[the study of doping limits (r2SCAN+rVV10, against HSE06's band edges)] Er2TeSe2 (Immm): n-type doping limit below the conduction-band bottom = -0.57 eV, p-type doping limit above the valence-band top = 0.40 eV
[the study of doping limits (r2SCAN, against HSE06's band edges)] BaAs2O6 (C2/c): n-type doping limit below the conduction-band bottom = 0.84 eV, p-type doping limit above the valence-band top = 1.33 eV
[the study of doping limits (r2SCAN, against HSE06's band edges)] Ta3BiO9 (P2_1/m): n-type doping limit below the conduction-band bottom = 1.24 eV, p-type doping limit above the valence-band top = 1.73 eV
[the study of doping limits (r2SCAN+rVV10, against HSE06's band edges)] Y2Se2S (Immm): n-type doping limit below the conduction-band bottom = -0.99 eV, p-type doping limit above the valence-band top = 0.72 eV
[the study of doping limits (r2SCAN, against HSE06's band edges)] InY3O6 (R-3): n-type doping limit below the conduction-band bottom = 0.86 eV, p-type doping limit above the valence-band top = 0.68 eV
[the study of doping limits (r2SCAN+rVV10, against HSE06's band edges)] Tm2(CN2)3 (C2/m): n-type doping limit below the conduction-band bottom = -0.09 eV, p-type doping limit above the valence-band top = 0.87 eV
[the study of doping limits (r2SCAN, against HSE06's band edges)] delafossite LaCuO2 (R-3m): n-type doping limit below the conduction-band bottom = 1.25 eV, p-type doping limit above the valence-band top = 0.48 eV
[the study of doping limits (r2SCAN+rVV10, against HSE06's band edges)] Sb8Se9S3 (P-1): n-type doping limit below the conduction-band bottom = 0.296 eV, p-type doping limit above the valence-band top = 0.12 eV